1. ilmenite-type MnSnO3 (space group R-3): r²SCAN+U+rVV10 maximum local moment m_max 4.20 μ_B, spontaneous magnetization 0.00 T, ferromagnetic stabilization energy relative to the lowest competing magnetic order -13 meV per magnetic atom
2. AlBe2Co (space group No. 225): r2SCAN E_f -0.11 eV/atom
3. PdRuP (space group No. 216): r2SCAN shear modulus μ 88 GPa, E 234 GPa
4. Ni3W2Si (space group No. 166): r2SCAN shear modulus μ 162.4 GPa, E 411 GPa
5. AuFeF6 (space group No. 148): r²SCAN+U theoretical direct band gap 2.20 eV
6. V3ClF5 (space group Cmmm): r2SCAN theoretical direct band gap 2.04 eV
7. Al5Ir4Co (space group No. 166): r2SCAN mass per unit volume 12.16 g/cm³, signed distance to the hull of all other phases (positive above) -4 meV/atom, cohesive energy per atom 6.07 eV/atom, DOS at the Fermi level 0.29 per eV per atom
8. zircon-type CrErO4: r²SCAN+U (remark: 4f moments left out) maximum local moment m_max 0.80 μ_B, spontaneous magnetization 0.15 T, ferromagnetic stabilization energy relative to the lowest competing magnetic order 5 meV per magnetic atom
9. fergusonite NbLuO4 (space group No. 15): PBE mass per unit volume 7.53 g/cm³, signed distance to the hull of all other phases (positive above) -80 meV/atom, cohesive energy per atom 7.06 eV/atom
10. SnLiNaTe2 (space group No. 129): HSEsol mean atomic volume 27.3 Å³/atom
11. NaSeCN (space group Pnma): PBE theoretical direct band gap 3.34 eV
12. Be3SrO4 (space group No. 190), spin polarisation off: PBE theoretical E_gap 4.12 eV